Calculated properties

OZn, Nᵢ defect, charge +1, spin 1, about Cs symmetry, nucleus: Zn with 3 O at 1.92 to 1.93 Å and 1 N at 2.07 Å, 2.07 Å from the atom with the most spin, mean of 2 alike by PBEsol on HSE06 geometries (remark: the isotropic part lacks core polarization) => isotropic hyperfine coupling constant of ⁶⁷Zn 6.04 MHz, ⁶⁷Zn anisotropic hyperfine constant b (A∥ = a + 2b) 4.11 MHz
GaInO₄Zn in No. 10, Zn_{Ga}-Zn_{Ga} complex, Ga and Zn ordered in rows, charge +1, spin 3/2, about Cs symmetry, nucleus: Zn with 5 O at 1.96 to 2.07 Å, part of the defect, 2.0 Å from the atom with the most spin by HSE (remark: the isotropic part lacks core polarization) => isotropic hyperfine coupling constant of ⁶⁷Zn -12.9 MHz, ⁶⁷Zn anisotropic hyperfine constant b (A∥ = a + 2b) 0.26 MHz